| Crystal | Space group | System | Theory | Remark | Result |
|---|---|---|---|---|---|
| monoclinic ordered PbS₀.₂₅Se₀.₇₅ | P2₁/m | - | HSE06 | - | formation energy per atom -0.59 eV/atom |
| triclinic PdAu₄In | P1̄ | - | PBEsol | - | DOS within ~0.4 eV of EF 0.325 states/eV per atom |
| Ti2Au2C | R-3m | (10-11) surface, 5.2 Å film | AM05 | doubtful: it includes the strain energy of another functional's geometry | surface energy σ 1.94 J/m^2 |
| tetragonal HfTaSi | I4/mmm | (0 0 1) facet, 7.2 Å film | HSEsol | - | E_vac − EF 3.32 eV |
| hexagonal RuIr | P6̄m2 | Ni_Ir defect (next to 12 Ir), 25% Ni | PBEsol | doubtful: the average over energy may be far from the value at the Fermi level itself, and can even change the other way | DOS within ~0.4 eV of EF 0.984 states/eV per atom |
| tetragonal Ba₃SiO₅ | I4/mcm | Re_Si defect, 1 in 4 | r²SCAN+rVV10 | - | substitution energy E_sub 7.04 eV |
| rhombohedral NbMo₆ | R3̄ | (101̄0) facet, 10.2 Å film | r²SCAN | - | DOS within ~0.2 eV of EF 0.710 states/eV per atom |
| cubic Ru₉Zn₇Sb₈ | Fm3̄m | As_Sb defect (4-fold site), 1 in 8 | r²SCAN | - | DOS within ~0.4 eV of EF 0.568 states/eV per atom |
| orthorhombic LaTaN₂O | Fmm2 | C_N defect (4-fold site), 1 in 12 | r²SCAN | - | substitution energy E_sub 3.76 eV |
| orthorhombic BaSe₂Mo₂O₁₁ | Cmc2₁ | - | HSE06@PBE | - | computed largest spacing between adjacent energy levels near the Fermi level 4.252 eV; computed energy gap between occupied and unoccupied states 4.252 eV |
| cubic CrCo₇ | Fm3̄m | neutral V_Cr defect, 32-atom cell | r²SCAN | - | DOS within ~0.4 eV of EF 0.877 states/eV per atom; spin polarisation near the Fermi level -33.58 %; maximum spin magnetic moment on a single atom 1.958 μ_B |
| A15 Nb₃Pt | Pm3̄n | Al_Nb defect, 1 in 24 | r²SCAN | - | DOS within ~0.4 eV of EF 0.932 states/eV per atom |
| triclinic WSnS₄ | P1 | - | rVV10 | - | DOS within ~0.4 eV of EF 0.422 states/eV per atom; Hill-averaged shear modulus GH 17.33 GPa; polycrystalline Young's modulus (Hill) 44.43 GPa; polycrystalline Poisson's ratio ν (Hill average) 0.282 |
| monoclinic YZnGeN₃ | Cc | neutral V_N defect (next to 1 Ge, 2 Y and 1 Zn), 36-atom cell | r²SCAN+rVV10 | - | total spin magnetic moment of the cell 1 μ_B; maximum spin magnetic moment on a single atom 0.075 μ_B |
| orthorhombic Sr₂Zn₃O₅ | Immm | - | MACE-MPA-0 (machine-learned potential) | - | K0 106 GPa |
| monoclinic ZrSn₃S₄Se₄ | Cm | Al_Sn defect (next to 2 S and 4 Se), 1 in 6 | LDA | doubtful: it includes the strain energy of another functional's geometry | substitution energy E_sub -0.77 eV |
| Cu8Al3 | C2/m | (100) surface, 11.9 Å film | EAM (force field) | - | surface energy σ 1.58 J/m^2 |
| tetragonal Ti₂TaNi₂Al₅ | P4/mbm | (1 0 1) facet, 5.3 Å film | PBEsol | - | DOS within ~0.2 eV of EF 0.744 states/eV per atom |
| Sc2InAl3N6 | Pmm2 | - | r²SCAN | - | unit cell dimension a 3.023 Å; cell parameter along the b axis 4.377 Å; length of lattice vector c 9.150 Å |
| tetragonal Y₂BiO₂ | I4/mmm | Hf_Y defect, 25% Hf | TM | doubtful: the average over energy may be far from the value at the Fermi level itself, and can even change the other way | DOS within ~0.4 eV of EF 0.214 states/eV per atom |
| tetragonal Zr₈NbMoGa₆ | I4̄2m | - | MACE-MPA-0 (machine-learned potential) | - | atomic volume 19.0 Å³/atom |
| tetragonal ZrIn₂ | I4₁/amd | (0 0 1) facet, 13.6 Å film | LDA | - | DOS within ~0.2 eV of EF 0.419 states/eV per atom |
| tetragonal MnCu₄S₅ | I4̄ | - | vdW-DF2 | - | total magnetic moment per atom 0.10 μB/atom |
| orthorhombic ordered CdS₀.₂Te₀.₈ | Imm2 | (1 0 0) facet, 9.0 Å film | HSE06 | - | ionization energy 5.93 eV |
| trigonal Sc₂Pd₃Al | P3̄m1 | - | vdW-DF3-opt2 | - | DOS within ~0.4 eV of EF 0.575 states/eV per atom |
| monoclinic La₂Ni | C2/m | - | PBEsol | without LO-TO splitting | maximum zone-center phonon frequency (no LO-TO splitting) 167 cm^-1 |
| monoclinic Co₂Pt₃Ni₄ | C2/m | (1 0 0) facet, 10.4 Å film | r²SCAN | - | mean distance to the closest neighbouring atom 2.496 Å; extent of the slab's atomic coordinates along the surface normal 9.563 Å; shortest interatomic distance 2.430 Å |
| Fe2Ge | I4/mmm | (001) surface, 11.6 Å film | HSE06 | - | computed Eg 0.00 eV |
| orthorhombic AgPtCuAl₅ | Cmcm | - | MS-B86bl | - | DOS within ~0.4 eV of EF 0.360 states/eV per atom |
| LaU3As4 | Pm-3m | - | PBEsol | - | volumetric mass density 9.851 g cm⁻³; mean distance to the closest neighbouring atom 2.896 Å; unit cell dimension a 5.792 Å; mean U–neighbor distance (6 nearest neighbors) 2.896 Å; mean La–neighbor distance (6 nearest neighbors) 2.896 Å |
| orthorhombic W₂TiMoTe₈ | Pmm2 | neutral Ti_Te defect (next to 1 Mo and 2 W), 24-atom cell | HSE06 | - | DOS within ~0.4 eV of EF 0.354 states/eV per atom |
| full-Heusler HfNi₂Sn | - | Ti_Hf defect, 1 in 8 | HSE06 | - | DOS within ~0.4 eV of EF 0.320 states/eV per atom |